Computed values

Task: estimate the r2SCAN+rVV10 result for Sr2Pd (C2/m).
Answer: interband ε2 (0.5 eV) 47, interband ε2 (0.75 eV) 37, interband ε2 (1 eV) 26, interband ε2 (1.25 eV) 20, interband ε2 (1.5 eV) 15 and interband ε2 (2 eV) 8.8

Q: What does r2SCAN+rVV10 give for Ta₃SeBr₄Cl₃ (P3m1)?
A: The electron density of states mass is 5.1 m_e, the effective density of conduction states at 300 K is 2.9e+20 per cm³, the distance to the next conduction band is 0.96 eV, the hole mass is 8.0 m_e, the hole density of states mass is 11 m_e and the effective density of valence states at 300 K is 8.6e+20 per cm³.

Task: estimate the r²SCAN result for ZnCu₃Nb₂ (P6₃/mmc).
Answer: interband ε2 (0.5 eV) 70, interband ε2 (0.75 eV) 52, interband ε2 (1 eV) 43, interband ε2 (1.25 eV) 40, interband ε2 (1.5 eV) 36 and interband ε2 (2 eV) 29

Q: What does r²SCAN give for Sn₃InPd₄Ca₂ (P-4m2)?
A: The elastic constant (C11) is 104 GPa, the elastic constant (C12) is 59.5 GPa, the elastic constant (C13) is 83.0 GPa, the elastic constant (C33) is 121 GPa, the elastic constant (C44) is 13.8 GPa and the elastic constant (C66) is 19.8 GPa.